Simulation summary

HSE06 run on tantalum diarsenide (TaAs2) in C2/m, neutral P interstitial, 36-atom host supercell, As-rich regime (remark: doubtful: it includes the strain energy of another functional's geometry) finished: formation energy = 4.68 eV